Simulation summary

AgTaWO6 (space group R3) by r²SCAN -> V_zz(Ag) 3.74 ×10²¹ V/m², silver electric field gradient (EFG) asymmetry parameter 0.00, V_zz(Ta) 4.33 ×10²¹ V/m², tantalum electric field gradient (EFG) asymmetry parameter 0.00, magnitude of C_Q(Ta) 332 MHz, maximum tantalum nuclear quadrupole resonance (NQR) frequency 71.1 MHz
Ba5Sb2O2 (space group No. 12) by r2SCAN+rVV10 -> V_zz(Sb) 1.99 ×10²¹ V/m², antimony electric field gradient (EFG) asymmetry parameter 0.29, magnitude of C_Q(Sb) 26.1 MHz, maximum antimony nuclear quadrupole resonance (NQR) frequency 7.71 MHz, V_zz(O) 0.83 ×10²¹ V/m², oxygen electric field gradient (EFG) asymmetry parameter 0.62